Calculated properties

[PBEsol on r²SCAN geometries] Zn_Ti substitutional defect in amorphous TiB2, averaged over the different sites (remark: not checked against measurements; a learned potential made the glass; some hops differ from the host atom's; sites were chosen for an easy hop of the host's atom): impurity–vacancy binding energy with a neighboring V_Ti (positive values mean attraction) = 0.09 eV, activation energy offset from titanium self-diffusion by vacancy hopping (migration energy difference minus vacancy binding energy) = -1.21 eV
[PBEsol on r²SCAN geometries] Bi on Ti's site in amorphous Ti35Al15N50, mean over sites (remark: not checked against measurements; a learned potential made the glass; some hops don't start from their lowest state; some hops differ from the host atom's; only 1 site gave a value; sites were chosen for an easy hop of the host's atom): impurity–vacancy binding energy with a neighboring V_Ti (positive values mean attraction) = 0.62 eV, activation energy offset from titanium self-diffusion by vacancy hopping (migration energy difference minus vacancy binding energy) = -1.24 eV
[DFT (r2SCAN)] Sb on Ti's site in amorphous TiB2, mean over sites (remark: not checked against measurements; a learned potential made the glass; some hops differ from the host atom's; only 2 sites gave a value; sites were chosen for an easy hop of the host's atom): impurity–vacancy binding energy with a neighboring V_Ti (positive values mean attraction) = 0.83 eV, activation energy offset from titanium self-diffusion by vacancy hopping (migration energy difference minus vacancy binding energy) = -1.03 eV